crystal & space group & system & theory & remark & result \\
\hline
low-density a-InGaZnO4 model with ρ = 5.24 g·cm⁻³ & - & O atom (bonded to 2 In and 2 Zn; 2.69 Å from the defect) at an O vacancy with one H 2.4 Å away (charge -1; as H on metal; the missing O was bonded to 1 Ga and 2 Zn; the metals nearest to the vacant site are Zn at 1.5 Å, Ga at 1.6 Å, Zn at 1.6 Å, Zn at 3.5 Å and Ga at 3.6 Å) & LAK on r2SCAN geometries & such values missed their lab check; a learned potential made the glass; metals trap two of the electrons, and in HSE06 such forms are almost never as stable as charge +1 & ¹⁷O NMR quadrupolar coupling parameter C_Q 1.41 MHz \\
single hydrogen atom on the (100) face of tungsten & - & - & transition-state theory on PBEsol with r2SCAN+rVV10's prefactor & the same calculation in r2SCAN+rVV10 missed its lab check on barriers & hopping rate per path in the easiest direction at 25 °C 4.8e+06 s⁻¹; hopping rate per path in the easiest direction at 100 °C 1.1e+08 s⁻¹; hopping rate per path in the easiest direction at 250 °C 3.8e+09 s⁻¹; hopping rate per path in the easiest direction at 400 °C 2.9e+10 s⁻¹ \\
cubic yttrium oxide & Ia-3 & N_O, total magnetic moment 1 μB for q = +2 and 0 μB for q = +1 & DD-r2SCAN & one charge is never the lowest (negative U); the spin is unsure; such values missed their lab check & vertical emission energy for radiative electron capture at charge state +2 2.70 eV; vertical excitation energy from the defect level to the CBM, initial charge state +1 5.41 eV \\
aluminum nitride & - & Ca_Al–Si_Al center, charge +1, spin 1/2, about C1 symmetry, nucleus: N with 3 Al at 1.90 to 1.94 Å and 1 Ca at 2.22 Å, with the most spin & HSE06 hybrid DFT & - & p-projected spin magnetization within the atom's PAW sphere 0.495 electrons \\